Calculated properties

Formula  Space group  System  Functional  Remark  Result
BH/Mo(110)  -  1.12 nm² cell  RPBE//rev-vdW-DF2  -  adlayer formation energy per adsorbate at 22.3/nm², with gaseous BH₃ and H₂ as reference states -1.16 eV
freestanding (110)-oriented rutile TiO₂ (P42/mnm) film 4 cation layers thick  -  2×1 cell, with 2 H2O taken up on each face per 38 Å² cell  r2SCAN+rVV10  not checked against measurements  interlayer spacing between cation layers 1 and 2 (numbered from the surface, averaged over both faces) 3.237 Å; interlayer spacing between cation layers 2 and 3 (numbered from the surface, averaged over both faces) 3.308 Å
addition reaction MoOCl₄ + N₂H₄ → Mo(NH₂NH)(OH)Cl₄ in the gas phase  -  -  transition-state theory with Eckart tunneling on r2SCAN-D4//ωB97X-D3(BJ)  not checked against measurements; may be far slower at low pressure  log₁₀ of the second-order rate constant (cm³ molecule⁻¹ s⁻¹) in the infinite-pressure limit at 100 °C -18.8; log₁₀ of the second-order rate constant (cm³ molecule⁻¹ s⁻¹) in the infinite-pressure limit at 200 °C -18.2; log₁₀ of the second-order rate constant (cm³ molecule⁻¹ s⁻¹) in the infinite-pressure limit at 300 °C -17.6; log₁₀ of the second-order rate constant (cm³ molecule⁻¹ s⁻¹) in the infinite-pressure limit at 400 °C -17.2
a free-standing (110) film of 10 cation layers cut from zinc blende (F-43m) AlN  -  indexed on a 4.4 × 4.4 × 4.4 Å cell, 2×2 cell, with 3 HF taken up on each face per 54 Å² cell  one-shot HSE06 on r2SCAN+rVV10 orbitals and geometries  not checked against measurements  surface energy per unit area (mean of both faces, relative to the crystal and free HF at 0 K) -0.40 J m-2; total energy referenced to the bulk P63mc wurtzite crystal and isolated HF molecules (T = 0 K) -15.7 meV per cation; energy of the crystal that it was cut from relative to the bulk wurtzite (P63mc) phase 51.4 meV per cation; total-energy change on adsorption per HF added to the pristine slab (negative if stabilizing) -3.203 eV
β-trisilicon tetranitride  -  Zr_Si, charge -1, spin 1/2, about Cs symmetry, nucleus: Si with 4 N at 1.66 to 1.77 Å, 2.94 Å from the atom with the most spin  r2SCAN on HSE06 geometries  -  atomic spin population (Voronoi partitioning) 0.012 electrons
amorphous InGaZnO4  -  O atom (bonded to 1 In, 1 Ga and 1 Zn; 2.92 Å from the defect) at an O vacancy (charge 0; the missing O was bonded to 1 In and 3 Zn; nearest metals In at 1.5 Å, Zn at 2.0 Å, Zn at 2.1 Å, Zn at 2.2 Å and Ga at 3.9 Å)  r²SCAN  such values missed their lab check; a learned potential made the glass  ¹⁷O QCC (C_Q) 5.82 MHz; quadrupolar asymmetry 0.52
tetragonal P42/nmc Hf₀.₅Zr₀.₅O₂ with Mg substituting 3.12% of the cation sites and charge-compensating vacancies on 1.56% of the O sites  -  clamped to the polar phase's (111) plane at +1% biaxial strain, in its own lowest orientation, one quasi-random Zr16Hf15MgO63 cell  GGA-PBEsol  the same calculation in r2SCAN+rVV10 missed its lab check; the tetragonal cell is distorted, and is tetragonal only on average  total energy relative to the ferroelectric orthorhombic (Pca2_1) film 27.1 meV per formula unit
Nb (columbium)  Im-3m, cubic  Ta solute substituting for Nb at the screw dislocation with Burgers vector 1/2⟨111⟩, Burgers vector 1/2⟨111⟩, line along ⟨111⟩, one defect per 8.5 Å of line  GGA-PBEsol  -  nearest-neighbor distance of Ta at the dislocation core 2.77 Å; Löwdin atomic charge of Ta at the dislocation core 0.09 e; distance r from the core center, most stable site 6.0 Å; Voronoi excess volume of its most favourable core site before segregation 0.3 %
a-SiO₂ with a surface OH coverage of 4.1 per nm²  -  Mo(CO)6 adsorbed on a full inhibitor layer of methanesulfonic acid (bound by MeSO3H + OH* → CH3SO3* + H2O; 3.4 per nm²), 1.45 nm² cell  r2SCAN+rVV10  one patch of a glass that a learned potential made; the slab has a lower form  minimum O(molecule)–Si(surface) distance 3.16 Å; vertical distance of the precursor's Mo above the undisturbed layer's highest heavy atom 1.0 Å; net charge of the adsorbed molecule by Bader charge analysis -0.01 e
reaction Si(SiH₃)₂(OH)-SiH₃ + H2O (Si-Si cleavage, aqueous, Si cluster model)  -  2 further explicit waters, in pure water, direct path with no adduct  ωB97M-V/SMD//B3LYP-D4  this method missed its lab check  electronic part (gas phase) of the Gibbs activation barrier at 25 °C 147.7 kJ mol⁻¹; continuum solvation contribution to ΔG‡ at 25 °C -77.4 kJ mol⁻¹; ZPE correction to the activation free energy at 25 °C 1.6 kJ mol⁻¹; ΔH_therm contribution to ΔG‡(25 °C) -5.6 kJ mol⁻¹; entropic contribution (−TΔS‡) to the Gibbs free energy of activation at 25 °C 53.2 kJ mol⁻¹
clean Co(0001)  -  Cl atom (bonded to 3 Co of the surface; one of 3 alike) of reacted Si2Cl6 (split into Cl3Si2 (on Co) and 3 × Cl (on Co)), coverage 1.19 per nm²  PBEsol ΔSCF on r2SCAN+rVV10 geometries  not checked against measurements; other products may be lower  Cl 2p3/2 core-level shift (CLS) from Cl bound to Si in gas-phase Si₂Cl₆ after conversion to the vacuum scale by adding the adsorbate-free surface's work function -2.74 eV
SiHN(CH3)2 adsorbed on Si-terminated Mo3Si(110)  -  -  rev-vdW-DF2  some starts fell apart, so it may be short-lived  shortest N–Mo bond length between adsorbate and surface 2.35 Å; shortest bond between an Si atom of the adsorbate and an Si atom of the surface 2.34 Å; shortest Si–Mo bond length between adsorbate and surface 2.48 Å; length of the C–N bond in the adsorbed state 1.48 Å; length of the N–Si bond in the adsorbed state 1.85 Å; length of the Si–H bond in the adsorbed state 1.51 Å
fluorine substituting for oxygen in amorphous indium gallium zinc oxide (In:Ga:Zn = 2:1:1)  -  at an O site originally bonded to Zn at 1.98 Å, In at 2.07 Å, In at 2.15 Å, In at 2.28 Å  HISS  a learned potential made the glass; not checked against measurements; one site in one model  (+/-) CTL below the CBM -0.25 eV
zinc-blende boron monophosphide  -  Siᵢ, neutral  HSE  from a small supercell, whose images affect the defect strongly  interatomic distance r_Si–P (2nd nearest P) 2.33 Å; radial Si–P force constant kr (2nd closest neighbouring P atom) 7.1 eV/Å²; interatomic distance r(Si–P) to the 3rd through 4th closest P atoms 2.46 Å; Si–P stretching force constant for the 3rd to 4th nearest P atoms 3.0 eV/Å²
gaseous NiBr⁺  -  triplet, cation of: nickel monobromide  PBE0-D3(BJ)//ωB97X-D3(BJ)  the singlet is spin-contaminated, so the true gap is probably about twice this; a ground state's spin is unsure  singlet–triplet splitting ΔEST (singlet minus triplet, no ZPE) 0.44 eV
amorphous 1:2:1 indium-gallium-zinc oxide  -  Zn atom (bonded to 4 O at 1.93 to 2.06 Å), defect-free, quenched sample 1  LAK on r2SCAN geometries  such values missed their lab check; a learned potential made the glass  electric quadrupole interaction constant C_Q(⁶⁷Zn) -21.0 MHz